First-principles data

With DFT (r2SCAN), we obtain for an Y dopant on a W site in tungsten mononitride (Pm-3m, #221) a QTAIM atomic charge q(Y) of 1.73 e, an Y site moment, m(Y) of 0 Bohr magnetons, a relaxation volume of 9.0 Å³ and a nearest Y–N separation of 2.20 angstrom. With DFT (r2SCAN), we obtain for an Y dopant on a Nb site in niobium disilicide (P6₂22, #180) a QTAIM atomic charge q(Y) of 1.36 e, an Y site moment, m(Y) of 0 Bohr magnetons, a relaxation volume of 11.8 Å³, a nearest Y–Si separation of 2.70 angstrom and a nearest Y–Nb separation of 3.26 angstrom. Calculations on an Y vacancy defect adjacent to an O vacancy defect in bixbyite yttrium oxide (charge q = -3, host site Y (CN 6, d(Y–O) = 2.28 Å)) with DFT (r2SCAN) (remark: the vacancy's electrons may be shared out unevenly) yield an Y Bader charge averaged over 2 atoms located 4.4 Å from the center of the defect of 2.19 e.